## aqueous cleavage of the Si-O bond of Si(OH)3-OH by water (helped by F⁻), with 3 extra explicit water molecules and 1 M etchant, via an associative route
ωB97M-V/C-PCM//B3LYP-D4 results
remark: this method missed its lab check
ΔG(separated reactants → product complex) at 25 °C: 1.1 kJ/mol

## an extra Al atom in amorphous GeSe2, charge +1, mean over cells' lowest sites
r2SCAN results
remark: a learned potential made the glass; the guest binds to a flaw of the glass in some cells
QTAIM charge of Al: 2.23 e
net spin magnetization: 0.0 μ_B

## zircon-type HfSiO4, P-Y pair (P_Si–Y_Hf), charge -1, spin 1/2, about C1 symmetry, nucleus: Hf with 8 O at 2.08 to 2.28 Å, 3.45 Å from the atom with the most spin
HSE06 results
remark: this charge is never the stable one; the isotropic part lacks core polarization
¹⁷⁷Hf HFC principal value A_ii (lowest in magnitude): -6.50 MHz
¹⁷⁷Hf principal hyperfine coupling constant (middle by magnitude): -7.29 MHz
¹⁷⁷Hf HFC principal value A_ii (greatest in magnitude): -7.36 MHz

## (10-10)-oriented AlN whose outermost Al atoms each carry one NH2 and whose outermost N atoms each carry one H, Ti atom (bonded to 4 Cl, and to 2 N of the surface) of intact adsorbed TiCl4, at a coverage of 1.08/nm²
r2SCAN on r2SCAN+rVV10 geometries results
remark: less sure, as electrons probably drifted into a level that the hole pulls down
Bader charge of Ti with the core hole (hole charge included): 1.80 e
increase in the adsorbate's Bader electron population with the core hole (an overestimate of the charge transfer): 0.54